DFT results

cinnabar-type HgSe (space group P3221, No. 154), +1% equibiaxial strain in (0001), other strain components zero by DFT-LDA -> calculated band gap 0.57 eV [measured: unstrained HgSe (F-43m): band gap 0.0 eV (zero-gap material)]
SrGe6N8 (space group Imm2, No. 44) by GGA-PBE (remark: doubtful) -> electron effective mass 0.90 m_e
Ca7MnRh2O12 (space group R32) by PBE+U -> formation energy -2.67 eV/atom
ordered In0.5Al0.5Sb (space group R3m, No. 160), sheared by +6.75% between the [1-100] and [0001] axes by GGA-PBE -> energy relative to the unstrained cell 9.479 meV/atom, shear stress 1.328 GPa
NiPtZr2Si4 (space group Pm, No. 6) by SevenNet-l3i5 (machine-learned potential) -> shear modulus (Hill average) 41.21 GPa, Young's modulus (Hill average) 110.1 GPa, Poisson's ratio (Hill average) 0.336, longitudinal speed of sound in a polycrystal 4.944 km/s, transverse speed of sound in a polycrystal 2.456 km/s, elastic Debye temperature 321.2 K
ordered CdSe0.5Te0.5 (space group R3m, No. 160), -2% (0001) biaxial strain by GGA-PBE -> lattice constant a 4.442 Å, lattice constant c 22.56 Å, density 5.575 g/cm³, mean distance to the nearest neighbour 2.713 Å, shortest distance from Te to its first shell of neighbours 2.803 Å, longest distance from Te to its first shell of neighbours 2.855 Å
ordered KCd0.5Zn0.5Bi (space group P-6m2, No. 187) by GGA-PBEsol -> density 5.370 g/cm³, mean distance to the nearest neighbour 3.107 Å, lattice constant a 4.804 Å, lattice constant c 10.43 Å, mean distance from the Bi site to its 3 nearest neighbours 2.774 Å
ZrGeSi2O8 (space group P2/m, No. 10), -2% (100) biaxial strain by PET-OMat-S (machine-learned potential) -> energy relative to the unstrained cell 9.795 meV/atom, mean in-plane stress, positive in tension -8.338 GPa
BaAl4 (space group I4/mmm), at 4 GPa by r²SCAN -> density of states within about 0.2 eV of the Fermi level 0.240 states/eV per atom
Ta2SnMnO8 (space group C2/m, No. 12), +2.4% (100) biaxial strain by GGA-PBE -> volume 15.7 Å³/atom
AsI3 (space group R-3, No. 148) by r²SCAN+D3(BJ) -> hole mass (harmonic mean over directions) 1.335 m_e
TiSiN2O (space group Cc, No. 9), at p = 8 GPa by PBE0 -> calculated band gap 4.86 eV
La2ScAl3O9 (space group Cmmm) by MACE-MPA-0 (machine-learned potential) -> formation energy -3.30 eV/atom
AlZnScO4 (space group R3m, No. 160), -0.75% (0001) biaxial strain by rigid-ion Morse (force field) -> energy relative to the unstrained cell 1.151 meV/atom, mean in-plane stress, positive in tension -2.346 GPa
SnSeTe (space group P63mc, No. 186), at p = 1 GPa by vdW-DF-C09 -> volume 27.8 Å³/atom
WHfN2 (space group P-6m2, No. 187), at the lattice parameters of TiWN2 by GGA-PBEsol -> calculated band gap 0.00 eV